DFT results

Q: What does r2SCAN give for V4CN (C2/m)?
A: The mean distance d_avg of the 3 nearest atoms from the V site is 2.003 angstrom.

Q: What does r2SCAN give for C1 Ta1 V1 (P2_1/m, no. 11)?
A: The mean distance d_avg of the 3 nearest atoms from the V site is 2.050 angstrom.